Computed values

Calculations on rhombohedral CdSiCl6 (R3, rhombohedral) with GLLB-SC yield an electron effective mass of 0.84 m0.

Calculations on orthorhombic W2GeSi3(0 1 0) surface (Cmmm, orthorhombic) (d_slab = 4.0 Å) with r²SCAN+SOC yield a calculated bandgap of 0.00 eV.

With DFT-r2SCAN, we obtain for NaCl-type strontium sulphide(0 0 1) surface (d_slab = 12.0 Å) (remark: doubtful: it includes the strain energy of another functional's geometry) a surface energy per unit area of 0.45 J/m2.

With DFT-PBE, we obtain for the (0 1 0) facet of monoclinic Mg2CdZnO4 (magnesium cadmium zinc oxide) (Cm, monoclinic) (d_slab = 5.1 Å) a valence band maximum below the vacuum level of 5.59 eV.